Calculated properties

formula; space group; functional; density of states within about 0.2 eV of the Fermi level [states/eV per atom]; spin polarisation near the Fermi level [%]; largest spin moment on one atom [μB]
Ta3Ti2CN4; P3m1; HSE; 0.171; 34.14; 0.599